DFT results

CuZnHgBSe$_4$ (I$\bar{4}$), ε = +1% along [100], all other strain components zero; HSE06; calculated electronic band gap 1.25 eV
Ge$_4$S$_5$Te$_3$ (P3m1); r2SCAN+D3(BJ); calculated electronic band gap 0.00 eV
Hf$_2$CN (P4/mmm); HSE06; calculated electronic band gap 0.00 eV
Hf$_3$PtS$_8$ (P$\bar{3}$m1), at the lattice parameters of Hf$_3$PtSe$_8$; rev-vdW-DF2; calculated electronic band gap 1.07 eV
ScHfAu$_4$ (C2/m); GGA-PBEsol; calculated electronic band gap 0.00 eV
C$_{14}$H$_{12}$N$_2$S$_4$ (P$\bar{1}$), at 8 GPa; rev-vdW-DF2; calculated electronic band gap 0.43 eV
Pb$_3$SSe$_2$ (P$\bar{3}$m1), under biaxial strain of +0.75% in the (0001) plane; LDA; calculated electronic band gap 0.22 eV
Fe$_2$CoNiGe$_8$ (Immm), under biaxial strain of +0.8% in the (010) plane; HSE06; calculated electronic band gap 0.00 eV
In$_3$Ga$_2$As$_2$Sb$_3$ (C2); HSE06; calculated electronic band gap 0.44 eV
CsAgS$_3$ (C2/c), under biaxial strain of +2% in the (001) plane; GW (G0W0 from PBEsol); calculated electronic band gap 2.86 eV
SnC$_2$N$_4$ (Pn$\bar{3}$m); SCAN+rVV10; calculated electronic band gap 4.20 eV
CaAgCl$_6$ (R$\bar{3}$m); r²SCAN; calculated electronic band gap 0.00 eV
Ag2HfWO6 (Fm-3m); GW (G0W0 from HSE06); calculated electronic band gap 3.12 eV
B$_7$N$_3$P$_3$As (Imm2), [001] axis strained uniaxially by +2.4%; HSE06; calculated electronic band gap 1.25 eV
Zr$_2$Pt$_2$Se$_5$Te$_3$ (Pm), [100] axis strained uniaxially by -0.8%; OFR2; calculated electronic band gap 0.00 eV
Au$_2$Se (Pn$\bar{3}$m); HSE06; calculated electronic band gap 2.74 eV
LaFe2Si (P63/mmc); GGA-PBEsol; calculated electronic band gap 0.00 eV
Pb$_2$SnZnSe$_4$ (P4/mmm); HSE06; calculated electronic band gap 0.22 eV
WRuIr$_2$O$_8$ (Cmm2); GGA-PBEsol; calculated electronic band gap 0.00 eV
Mg$_8$SeTe$_7$ (Fmm2), under biaxial strain of -0.75% in the (100) plane; HSE06; calculated electronic band gap 3.17 eV
BaAlTe2F (P4/mmm); TASK; calculated electronic band gap 0.00 eV
CaSnTeO$_6$ (P312), [1$\bar{1}$00] axis strained uniaxially by +2%; RS-DDH; calculated electronic band gap 5.56 eV
ScGeNO$_2$ (Imma); GGA-PBEsol; calculated electronic band gap 1.16 eV
C$_7$H$_5$Br$_2$NO$_2$ (P$\bar{1}$), [001] axis strained uniaxially by -2%; HSE06+D3(BJ); calculated electronic band gap 3.69 eV